r2SCAN+rVV10 on rescaled rev-vdW-DF2 geometries predicts that Br substituted for one Mo atom 4.6 Å beneath the Mo/Si-terminated tetragonal MoSi2(110) surface (Br shifts off the site during geometry optimization) (remark: the same calculation in rev-vdW-DF2 missed its lab check on pure metals) has a substitution energy (Br taken from gaseous HBr minus ½ H2, Mo returned to solid Mo) of 8.18 eV.